DFT results

low-cristobalite SiO2(101) (single-silanol coverage: 4.9 nm⁻²), band of the C-H stretch of CH bonded to two C and Hf (mixed with the O-H stretch of hydrogen-bonded OH bonded to Si; 11 modes per cell) at the reacting site after the step O-Hf(C5H5)2Cl* + H2O → O-Hf(C5H5)2(OH)* + HCl (earlier: HfCp2Cl2 binds at O-H and loses Cl as HCl), 1.6 nm² surface cell
functional: rev-vdW-DF2
remark: such values missed their lab check in r2SCAN+rVV10; the product may have lower forms
harmonic wavenumber (intensity-weighted mean): 3139 cm-1